Computed values

ωB97M-V//PBE0-D3(BJ) gives gaseous AsEt a ground-state spin multiplicity of 3.
ωB97M-V//ωB97X-D3(BJ) gives gaseous Mn(EtCp)⁺ (cation of: (ethylcyclopentadienyl)manganese) a ground-state spin multiplicity of 6.